{"compound": "single F atom inserted into amorphous Ta50C25N25", "system": "in one cell, at the highest saddle of the easiest endless path, with nearby atoms Ta 2.10, Ta 2.19, Ta 2.24, C 2.36, Ta 2.40, Ta 2.57 Å away, without zero-point energy", "method": "RPBE on rescaled r²SCAN geometries", "remark": "not checked against measurements; for H in metallic glasses such barriers are mostly above the measured ones; a learned potential made the glass", "activation energy for permeation per atom relative to F2 gas [eV]": -0.68}
{"compound": "an extra N atom in amorphous Ir45Ta55", "system": "mean over cells, without zero-point energy", "method": "RPBE on rescaled r²SCAN geometries", "remark": "not checked against measurements; for H in metallic glasses such barriers are mostly above the measured ones; a learned potential made the glass", "activation energy for permeation per atom relative to N2 gas [eV]": 0.77, "activation energy of the diffusion coefficient [eV]": 2.76}
{"compound": "single C atom inserted into amorphous Ti47N33O20", "system": "in one cell, at the highest saddle of the easiest endless path, with nearby atoms N 1.89, Ti 2.02, N 2.04, Ti 2.08, Ti 2.16, Ti 2.22, Ti 2.58 Å away, without zero-point energy", "method": "RPBE on rescaled r²SCAN geometries", "remark": "not checked against measurements; an unconverged hop may be higher; for H in metallic glasses such barriers are mostly above the measured ones; a learned potential made the glass", "apparent activation energy of permeation per atom, diamond reference [eV]": 3.67}
{"compound": "single Cl atom inserted into amorphous TiSi", "system": "in one simulation cell, at the highest saddle point of the most favorable long-range diffusion path, 2.18, 2.24 and 2.35 Å from neighboring Ti atoms, excluding zero-point energy", "method": "PBEsol on rescaled r²SCAN geometries", "remark": "not checked against measurements; one hop may have a higher saddle; for H in metallic glasses such barriers are mostly above the measured ones; a learned potential made the glass", "activation energy for permeation per atom relative to Cl2 gas [eV]": 2.36}
{"compound": "single F atom inserted into amorphous Ta75Si25", "system": "one supercell, top saddle on the easiest periodic (endless) path, surrounded by Ta at 2.14, 2.17, 2.29, 2.31 Å, no zero-point energy", "method": "DFT (r2SCAN)", "remark": "not checked against measurements; for H in metallic glasses such barriers are mostly above the measured ones; a learned potential made the glass", "activation energy for permeation per atom relative to F2 gas [eV]": -1.07}
{"compound": "single F atom inserted into amorphous W4N", "system": "mean of the supercells, without zero-point correction", "method": "PBEsol on rescaled r²SCAN geometries", "remark": "not checked against measurements; an unconverged hop may be higher; a cell of the glass isn't fully settled; the settled glass's own saddles weren't calculated, which makes the barrier unsure; for H in metallic glasses such barriers are mostly above the measured ones; a learned potential made the glass", "activation energy for permeation per atom relative to F2 gas [eV]": 0.42}
{"compound": "single O atom inserted into amorphous W39Si23N38", "system": "one simulation cell, top saddle of the lowest-energy percolating diffusion path, with Si at 1.70 Å, Si at 1.81 Å and N at 2.34 Å, ZPE neglected", "method": "RPBE on rescaled r²SCAN geometries", "remark": "not checked against measurements; for H in metallic glasses such barriers are mostly above the measured ones; a learned potential made the glass", "activation energy for permeation per atom relative to triplet O2 gas [eV]": -0.13}